Relaxed structures from a DFT study of these cases:
- H2 adsorbed on a full inhibitor layer of 1-hexyne (bound by BuCCH → C6H9* + ½ H2; 6.3 per nm²) on bare Ru(0001)
- the reaction C6H9* + H2 → BuCCH + H* at a full inhibitor layer of 1-hexyne (bound by BuCCH → C6H9* + ½ H2; 6.3 per nm²) on bare Ru(0001)

They can include metastable forms and reference structures, such as a clean host or a free molecule. Learned potentials proposed many of the starting structures, and made any amorphous part.

A slab (C60H90Ru100), relaxed in r2SCAN+rVV10 with the first 50 atoms held:
250
Lattice="13.485 0 0 -6.7425 11.6784 0 0 0 30" pbc="T T F"
Ru 0 1.557 6
Ru 2.697 1.557 6
Ru 5.394 1.557 6
Ru 8.091 1.557 6
Ru 10.788 1.557 6
Ru -1.349 3.893 6
Ru 1.348 3.893 6
Ru 4.045 3.893 6
Ru 6.742 3.893 6
Ru 9.439 3.893 6
Ru -2.697 6.229 6
Ru 0 6.229 6
Ru 2.697 6.229 6
Ru 5.394 6.229 6
Ru 8.091 6.229 6
Ru -4.046 8.564 6
Ru -1.349 8.564 6
Ru 1.348 8.564 6
Ru 4.045 8.564 6
Ru 6.742 8.564 6
Ru -5.394 10.9 6
Ru -2.697 10.9 6
Ru 0 10.9 6
Ru 2.697 10.9 6
Ru 5.394 10.9 6
Ru 1.348 0.779 8.126
Ru 4.045 0.779 8.126
Ru 6.742 0.779 8.126
Ru 9.439 0.779 8.126
Ru 12.136 0.779 8.126
Ru 0 3.114 8.126
Ru 2.697 3.114 8.126
Ru 5.394 3.114 8.126
Ru 8.091 3.114 8.126
Ru 10.788 3.114 8.126
Ru -1.349 5.45 8.126
Ru 1.348 5.45 8.126
Ru 4.045 5.45 8.126
Ru 6.742 5.45 8.126
Ru 9.439 5.45 8.126
Ru -2.697 7.786 8.126
Ru 0 7.786 8.126
Ru 2.697 7.786 8.126
Ru 5.394 7.786 8.126
Ru 8.091 7.786 8.126
Ru -4.046 10.121 8.126
Ru -1.349 10.121 8.126
Ru 1.348 10.121 8.126
Ru 4.045 10.121 8.126
Ru 6.742 10.121 8.126
Ru 5.405 1.55 10.222
Ru 8.084 1.547 10.222
Ru 2.702 1.562 10.221
Ru 10.79 1.557 10.218
Ru -1.337 3.886 10.219
Ru 1.343 3.882 10.226
Ru 4.045 3.895 10.222
Ru 9.446 3.898 10.212
Ru -2.695 6.233 10.213
Ru 2.703 6.232 10.222
Ru 5.403 6.22 10.223
Ru 8.083 6.22 10.219
Ru -4.04 8.569 10.212
Ru -1.335 8.558 10.219
Ru 1.344 8.555 10.228
Ru 4.046 8.567 10.223
Ru -5.402 10.892 10.219
Ru -2.694 10.905 10.215
Ru 2.704 10.902 10.222
Ru 5.403 10.892 10.227
Ru -0.002 1.586 10.274
Ru 6.742 3.924 10.268
Ru 0.006 6.259 10.27
Ru 6.743 8.595 10.27
Ru 0.007 10.931 10.274
Ru 4.071 0.718 12.321
Ru 9.416 0.723 12.318
Ru 1.385 0.77 12.33
Ru 12.1 0.764 12.347
Ru 2.675 3.051 12.33
Ru 5.362 3.102 12.337
Ru 8.13 3.116 12.319
Ru 10.814 3.056 12.307
Ru -1.38 5.448 12.328
Ru 1.388 5.437 12.334
Ru 4.072 5.386 12.324
Ru 9.42 5.394 12.308
Ru -2.667 7.73 12.306
Ru 2.677 7.723 12.331
Ru 5.363 7.772 12.336
Ru 8.133 7.784 12.323
Ru -4.063 10.065 12.305
Ru -1.378 10.117 12.33
Ru 1.392 10.113 12.342
Ru 4.073 10.057 12.331
Ru 6.747 0.668 12.605
Ru -0.006 3.002 12.598
Ru 6.751 5.34 12.594
Ru 0.005 7.676 12.598
Ru 6.751 10.011 12.597
C 5.23 1.791 13.741
C 8.259 1.827 13.724
C -1.517 4.141 13.723
C 1.507 4.13 13.74
C 5.238 6.455 13.737
C 8.262 6.484 13.722
C -1.508 8.809 13.726
C -5.222 11.142 13.729
C 1.52 8.808 13.752
C 5.239 11.123 13.752
C 8.321 5.212 14.146
C -1.571 7.535 14.145
C -5.147 9.868 14.144
C 5.179 0.518 14.163
C 8.301 0.561 14.161
C -1.586 2.871 14.153
C 1.538 2.855 14.159
C 5.197 5.181 14.157
C 1.552 7.532 14.166
C 5.206 9.845 14.166
H 2.353 1.319 15.34
H 4.374 3.642 15.331
H 2.375 5.978 15.319
H 4.44 8.254 15.31
H 10.593 1.877 15.446
C 1.611 2.114 15.447
H 9.606 4.185 15.433
C 5.118 4.435 15.442
C 8.568 4.538 15.448
H -2.847 6.498 15.434
C -1.808 6.848 15.442
C 1.641 6.778 15.446
H -3.87 8.766 15.378
C 5.147 9.076 15.441
C -4.89 9.164 15.427
H -2.47 10.713 15.356
H 2.889 11.3 15.441
H 12.219 1.284 15.535
C 11.639 2.208 15.46
H 7.968 3.626 15.516
H -1.212 5.932 15.49
H 7.964 8.274 15.493
H 1.285 10.643 15.544
C -1.679 11.462 15.454
C 1.833 11.587 15.468
H 0.666 1.58 15.59
H 6.062 3.9 15.584
H 0.693 6.251 15.598
H 6.113 8.581 15.582
H -0.764 10.878 15.602
H 8.838 1.746 16.567
H 1.339 3.9 16.642
H -2.179 4.027 16.568
H 8.937 6.34 16.575
H -2.157 8.632 16.601
H -4.372 10.886 16.618
C 4.805 0.66 16.68
C 8.315 0.792 16.69
H 3.783 1.043 16.652
H 7.255 1.041 16.746
H 5.448 1.546 16.656
C 1.913 2.968 16.678
C -1.603 3.103 16.675
H 2.963 3.267 16.668
H -0.556 3.412 16.7
C 4.815 5.279 16.679
C 8.339 5.428 16.668
H 3.766 5.579 16.669
H 7.298 5.761 16.69
H 5.392 6.209 16.656
C 1.971 7.61 16.685
C -1.56 7.717 16.672
H 3.025 7.891 16.666
H -0.52 8.05 16.685
H 1.409 8.551 16.673
C 4.793 9.88 16.691
C -5.054 10.03 16.672
H 3.722 10.083 16.69
H 7.421 10.453 16.7
H 5.295 10.855 16.674
H 10.429 2.171 17.93
H 4.579 3.551 17.934
H 9.755 4.432 17.916
H 2.196 5.88 17.938
H -2.952 6.674 17.913
H 8.078 8.326 17.931
H -3.753 8.847 17.888
C -4.777 9.222 17.933
H 3.114 11.664 17.929
C 8.774 0.116 17.976
H 2.135 1.254 17.957
H 12 1.424 18.011
H 0.541 1.941 17.962
C 1.6 2.21 17.962
C 11.496 2.398 17.968
H 8.157 3.746 17.989
H 6.179 4.227 17.95
C 5.122 4.502 17.954
C 8.697 4.699 17.955
H -1.343 6.018 17.965
H 0.603 6.571 17.962
C 1.663 6.835 17.96
C -1.9 6.962 17.95
H 4.663 8.154 17.96
H 6.227 8.915 17.956
C 5.157 9.131 17.966
H -2.356 10.668 17.962
H 1.611 10.781 18.02
H -0.686 11.17 17.973
C -1.713 11.555 17.968
C 4.774 0.685 19.232
C 8.419 0.87 19.249
H 5.343 1.619 19.225
C 1.938 2.984 19.228
C -1.685 3.187 19.234
H 1.465 3.97 19.224
C 4.79 5.253 19.236
C 8.42 5.491 19.226
H 5.26 6.24 19.247
C 2.009 7.585 19.238
C -1.628 7.739 19.231
H 1.553 8.579 19.246
C 4.798 9.88 19.242
C -4.98 10 19.223
H 5.238 10.882 19.246
H 3.722 0.955 19.327
H 8.848 1.875 19.253
H 3.012 3.142 19.325
H -0.627 3.44 19.3
H -2.245 4.123 19.269
H 3.716 5.403 19.345
H 7.37 5.779 19.29
H 9.011 6.409 19.264
H 3.085 7.721 19.342
H -0.586 8.058 19.286
H -2.244 8.639 19.294
H 3.719 9.997 19.346
H -5.99 10.41 19.283
H -4.284 10.837 19.291
H 7.341 0.975 19.362
H 5.055 0.127 20.128
H 8.797 0.35 20.133
H 1.598 2.456 20.123
H 11.538 2.614 20.128
H 5.138 4.709 20.117
H 8.659 4.906 20.117
H -1.838 7.132 20.115
H 1.655 7.051 20.123
H -4.824 9.368 20.101
H 5.163 9.354 20.128

A slab (C54H82Ru100), relaxed in r2SCAN+rVV10 with the first 50 atoms held:
236
Lattice="13.485 0 0 -6.7425 11.6784 0 0 0 30" pbc="T T F"
Ru 0 1.557 6
Ru 2.697 1.557 6
Ru 5.394 1.557 6
Ru 8.091 1.557 6
Ru 10.788 1.557 6
Ru -1.349 3.893 6
Ru 1.348 3.893 6
Ru 4.045 3.893 6
Ru 6.742 3.893 6
Ru 9.439 3.893 6
Ru -2.697 6.229 6
Ru 0 6.229 6
Ru 2.697 6.229 6
Ru 5.394 6.229 6
Ru 8.091 6.229 6
Ru -4.046 8.564 6
Ru -1.349 8.564 6
Ru 1.348 8.564 6
Ru 4.045 8.564 6
Ru 6.742 8.564 6
Ru -5.394 10.9 6
Ru -2.697 10.9 6
Ru 0 10.9 6
Ru 2.697 10.9 6
Ru 5.394 10.9 6
Ru 1.348 0.779 8.126
Ru 4.045 0.779 8.126
Ru 6.742 0.779 8.126
Ru 9.439 0.779 8.126
Ru 12.136 0.779 8.126
Ru 0 3.114 8.126
Ru 2.697 3.114 8.126
Ru 5.394 3.114 8.126
Ru 8.091 3.114 8.126
Ru 10.788 3.114 8.126
Ru -1.349 5.45 8.126
Ru 1.348 5.45 8.126
Ru 4.045 5.45 8.126
Ru 6.742 5.45 8.126
Ru 9.439 5.45 8.126
Ru -2.697 7.786 8.126
Ru 0 7.786 8.126
Ru 2.697 7.786 8.126
Ru 5.394 7.786 8.126
Ru 8.091 7.786 8.126
Ru -4.046 10.121 8.126
Ru -1.349 10.121 8.126
Ru 1.348 10.121 8.126
Ru 4.045 10.121 8.126
Ru 6.742 10.121 8.126
Ru 2.705 1.566 10.224
Ru 5.405 1.555 10.223
Ru 8.084 1.554 10.215
Ru 10.789 1.555 10.224
Ru -1.336 3.891 10.218
Ru 1.345 3.879 10.227
Ru 4.046 3.891 10.217
Ru 6.748 3.898 10.241
Ru 9.44 3.898 10.233
Ru -2.695 6.236 10.216
Ru 2.707 6.237 10.233
Ru 5.394 6.226 10.234
Ru 8.089 6.23 10.22
Ru -4.048 8.567 10.218
Ru -1.332 8.563 10.218
Ru 1.345 8.558 10.23
Ru 4.05 8.558 10.232
Ru -5.4 10.895 10.22
Ru -2.692 10.907 10.218
Ru 2.7 10.902 10.216
Ru 5.406 10.896 10.231
Ru -0.003 1.584 10.279
Ru 0.004 6.266 10.272
Ru 6.751 8.589 10.276
Ru 0.007 10.934 10.277
Ru 4.081 0.727 12.33
Ru 9.411 0.733 12.312
Ru 1.39 0.776 12.339
Ru 2.683 3.056 12.335
Ru 10.821 3.057 12.31
Ru 5.362 3.165 12.339
Ru 1.377 5.438 12.323
Ru 4.108 5.421 12.292
Ru 6.709 5.394 12.341
Ru 9.453 5.398 12.322
Ru -1.383 5.45 12.331
Ru -2.661 7.74 12.302
Ru 5.366 7.743 12.308
Ru -4.053 10.063 12.302
Ru -1.375 10.12 12.333
Ru 1.392 10.122 12.345
Ru 4.061 10.068 12.323
Ru 12.099 0.755 12.365
Ru 8.116 3.185 12.386
Ru 2.684 7.712 12.386
Ru 8.122 7.76 12.355
Ru 6.74 0.681 12.611
Ru -0.005 3.003 12.595
Ru -0.004 7.684 12.613
Ru 6.77 9.999 12.578
H 4.061 6.931 13.381
C 8.263 1.803 13.705
C -1.506 4.132 13.721
C 1.504 4.143 13.725
C 8.086 6.318 13.659
C -1.516 8.815 13.739
C -5.213 11.137 13.725
C 5.253 11.071 13.744
C 5.203 1.878 13.751
C 1.492 8.832 13.768
C 8.07 5.014 14.047
C -1.587 2.861 14.149
C 1.539 2.866 14.147
C 5.227 9.769 14.111
C -5.132 9.858 14.134
C 8.304 0.547 14.166
C 5.186 0.601 14.169
C -1.604 7.541 14.155
C 1.519 7.555 14.183
H 4.511 8.125 15.242
H 2.419 6.012 15.301
H 2.366 1.364 15.365
H 10.632 1.791 15.428
H 7.288 3.588 15.405
C 8.037 4.387 15.407
H -2.919 6.516 15.421
C -1.866 6.831 15.437
C 1.653 6.78 15.446
H -3.806 8.831 15.378
C 5.201 8.966 15.369
C -4.844 9.178 15.427
H -2.464 10.803 15.372
H 2.904 11.273 15.425
C 1.643 2.177 15.459
C 11.648 2.202 15.459
H -1.299 5.896 15.459
H 8.053 8.26 15.512
H 6.183 8.503 15.498
H 1.299 10.625 15.542
C -1.663 11.543 15.46
C 1.849 11.567 15.467
H 12.295 1.327 15.569
H 8.999 3.886 15.574
H 0.726 6.217 15.601
H -0.754 10.948 15.595
H 0.693 1.678 15.671
H 6.792 5.865 16.358
H 3.062 3.408 16.524
H 1.423 4.027 16.546
H 11.094 3.984 16.534
C 7.751 5.364 16.542
H 5.505 1.623 16.649
H 8.861 1.719 16.582
C 2.01 3.106 16.616
H -0.689 3.589 16.648
H 8.515 6.151 16.556
H 2.993 7.981 16.629
H -2.121 8.605 16.641
C 4.839 9.753 16.628
H 3.767 9.954 16.631
H 5.333 10.732 16.61
H -4.399 10.955 16.564
C 4.846 0.749 16.684
C 8.351 0.758 16.701
H 3.833 1.151 16.658
C -1.692 3.147 16.65
C 1.979 7.589 16.7
C -1.585 7.652 16.691
H -0.526 7.915 16.726
C -5.034 10.066 16.654
H 7.422 10.439 16.685
H 7.291 0.997 16.784
H 1.322 8.462 16.782
H 2.507 5.839 17.813
H 10.511 2.037 17.947
H 6.957 3.86 17.856
C 7.718 4.65 17.888
H -1.464 5.911 17.929
H -3.044 6.657 17.916
C 1.845 6.703 17.933
C -1.971 6.882 17.947
H 4.75 8.013 17.889
H 6.295 8.815 17.887
H -3.652 9.014 17.903
C 5.22 9.004 17.898
C -4.699 9.32 17.938
H 3.183 11.617 17.89
C 8.843 0.065 17.965
H 2.265 1.468 17.984
H 12.185 1.562 18.05
H 0.691 2.206 18.041
C 1.757 2.438 17.962
C 11.526 2.436 17.969
H 8.677 4.136 18.041
H 0.827 6.294 17.956
H 8.215 8.385 17.974
H 1.686 10.727 18.006
H -2.357 10.789 17.996
H -0.669 11.225 17.973
C -1.68 11.65 17.977
H 6.5 6.117 18.922
H 3.242 3.545 19.095
C 7.445 5.583 19.059
C 4.861 0.812 19.231
H 5.471 1.719 19.198
H 8.854 1.838 19.224
C -1.795 3.327 19.192
C 2.184 3.277 19.157
H -0.792 3.76 19.237
H 1.612 4.206 19.207
H 10.976 4.155 19.17
H 8.235 6.333 19.156
C -1.628 7.607 19.241
C 4.842 9.749 19.171
C -4.951 10.133 19.198
H 5.259 10.761 19.169
H -4.337 11.036 19.211
C 8.51 0.802 19.255
H 3.824 1.129 19.337
C 2.149 7.395 19.254
H -0.556 7.802 19.304
H 1.612 8.344 19.34
H -2.139 8.571 19.311
H 3.76 9.845 19.27
H -5.995 10.447 19.263
H 7.435 0.823 19.432
H 3.212 7.611 19.355
H 7.387 5.038 20.004
H 5.13 0.258 20.133
H 8.981 0.322 20.116
H 2.03 2.742 20.097
H 11.525 2.769 20.116
H 1.858 6.772 20.103
H -1.91 7.017 20.116
H 5.215 9.237 20.061
H -4.718 9.56 20.099
